{"formula": "trigonal Al₂LuYO₆", "sg": "P3̄m1, trigonal", "xc": "r2SCAN", "calculated electronic band gap [eV]": 4.3}
{"formula": "rhombohedral Sr₆Li₂SbAsO₁₂", "sg": "R3̄, rhombohedral", "case": "(112̄0) biaxial strain, ε = +1.6%", "xc": "r2SCAN", "calculated electronic band gap [eV]": 3.7}
{"formula": "trigonal AlGaIn₂N₄", "sg": "P3m1, trigonal", "case": "(0001) biaxial strain, ε = -0.5%", "xc": "HSE06@PBE", "calculated electronic band gap [eV]": 1.5}
{"formula": "monoclinic NbS₂Cl₂", "sg": "C2/m, monoclinic", "case": "-2.4% [100] uniaxial strain", "xc": "HSE06@PBE", "calculated electronic band gap [eV]": 2.3, "measured": "unstrained NbS2Cl2 (C2/m): band gap 1.89 eV (single crystal, 298 K, indirect, optical absorption)"}
{"formula": "rhombohedral TaLaBa₂O₆", "sg": "R3̄, rhombohedral", "case": "at 4 gigapascals", "xc": "PBE0@PBE", "calculated electronic band gap [eV]": 6.1}
{"formula": "A-type Y2O3", "sg": "P-3m1", "xc": "PBE0", "calculated electronic band gap [eV]": 6.5, "measured": "Y2O3 (cubic, Ia-3): band gap 5.6 eV"}
{"formula": "monoclinic yttrium tantalate", "sg": "P2₁, monoclinic", "case": "(001) biaxial strain, ε = +2%", "xc": "HSE06@PBE", "calculated electronic band gap [eV]": 4.9, "measured": "unstrained YTaO4 (phase not stated): optical gap 5.0 eV (luminescence excitation spectrum)"}
{"formula": "hexagonal V₂Ti₃Si₃", "sg": "P6₃/mcm, hexagonal", "case": "(101̄0) biaxial strain, ε = +1.5%", "xc": "r2SCAN", "calculated electronic band gap [eV]": 0.0}
{"formula": "bismuth triiodide", "case": "sheet", "xc": "PBEsol+D3(BJ)", "calculated electronic band gap [eV]": 2.5}
{"formula": "tetragonal InScN₂", "sg": "P4/mmm, tetragonal", "xc": "r2SCAN", "calculated electronic band gap [eV]": 1.0}
{"formula": "tetragonal BiCuOTe", "sg": "P4/nmm, tetragonal", "xc": "r2SCAN", "remark": "doubtful: the gap is so narrow that the bands may be crossed or inverted", "calculated electronic band gap [eV]": 0.1, "measured": "optical gap 0.4 eV (optical absorption)"}
{"formula": "trigonal Sn₃SiGe₄", "sg": "P3m1, trigonal", "case": "(112̄0) biaxial strain, ε = -3.6%", "xc": "WC", "calculated electronic band gap [eV]": 0.0}
{"formula": "In2SeS", "sg": "P3m1", "case": "at 1.5 GPa", "xc": "r2SCAN+rVV10", "calculated electronic band gap [eV]": 0.9}
{"formula": "gallium selenide", "case": "sheet, in-plane strain: +1.5%, biaxial", "xc": "vdW-DF2", "calculated electronic band gap [eV]": 0.9}
{"formula": "orthorhombic SnGeN₂", "sg": "Ima2, orthorhombic", "case": "(001) biaxial strain, ε = -1.5%", "xc": "PBE0@PBE", "calculated electronic band gap [eV]": 1.8}
{"formula": "orthorhombic Al₂ScYN₄", "sg": "Pmm2, orthorhombic", "case": "(100) biaxial strain, ε = -2.25%", "xc": "LAK", "calculated electronic band gap [eV]": 1.4}